r2SCAN meta-GGA predicts that Ca3Ga2P4 [C2/c, monoclinic] has a rms displacement along one axis at 298 K (Ca) of 0.109 Å, a rms displacement along one axis at 298 K (Ga) of 0.088 Å and a rms displacement along one axis at 298 K (P) of 0.090 Å.